Calculated properties

rVV10 predicts that Ti2Pt6CuAg3 (Cm) (remark: doubtful: it includes the strain energy of another functional's geometry) has a mixing energy relative to TiPt3Ag2 and TiPt3Cu2 in the Cmmm structure of 14.42 meV per atom. MS-PBEl predicts that monoclinic TiPt3CuAg (Pm) (remark: doubtful: it includes the strain energy of another functional's geometry) has a mixing energy relative to TiPt3Ag2 and TiPt3Cu2 in the Cmmm structure of 17.52 meV per atom.